PBEsol + dilute-defect thermodynamics predicts that cubic Co1 Si2 (Fm-3m) (Si excess of 0.2 at.%) (remark: the same calculation in r2SCAN missed its lab check on diffusion in compounds; a lower path may exist) has an effective activation energy at 300 °C of diffusion by the Co antisite-vacancy pair, formation plus migration of 7.43 eV.